| compound | space group | system | theory | remark | defect formation energy at mid-gap [eV] |
|---|---|---|---|---|---|
| Er₂HfS₅ | Pnma | sulfur self-interstitial (Sᵢ), defect formation energy minimized over growth conditions | r2SCAN with HSE06 band edges | further charges may be stable | 2.19 |